[DFT (PBEsol)] CrTe2, sheet, +4% uniaxial strain in its plane, at right angles to a shortest lattice vector, other dimensions held: mean distance to the nearest neighbour = 2.675 Å, height between the outermost atoms = 3.238 Å, shortest distance from Cr to its first shell of neighbours = 2.675 Å, longest distance from Cr to its first shell of neighbours = 2.697 Å
[DFT (PBEsol)] rhombohedral V2BiTaLi4O12 (space group R3, rhombohedral), +2.4% biaxial strain in (0001), no Poisson relaxation: mean distance to the nearest neighbour = 1.882 Å, shortest distance from Ta to its first shell of neighbours = 1.877 Å, longest distance from Ta to its first shell of neighbours = 1.877 Å